First-principles data

Pd<sub>6</sub>CuIn in P4/mmm was studied in r2SCAN meta-GGA, where its 450 nm reflectance equals 58 %, its 550 nm reflectance equals 64 %, its 633 nm reflectance equals 65 % and its 650 nm reflectance equals 65 %.
CeUSbN<sub>2</sub> in I4mm was studied in r2SCAN meta-GGA, where its bulk modulus B<sub>0</sub> equals 84 GPa.
Within r2SCAN+rVV10, C13H13AgN4O3S in P-1 is found to have a nearest-neighbour C–H distance of 1.08 Å, a nearest-neighbour C–N distance of 1.29 Å, a C–C nearest-neighbor distance of 1.38 Å, a nearest-neighbour O–S distance of 1.46 Å and a nearest-neighbour Ag–N distance of 2.16 Å.
SrLa2Ga2 in P4/mbm was studied in r2SCAN meta-GGA, where its total magnetic moment per atom equals 0.00 μB per atom.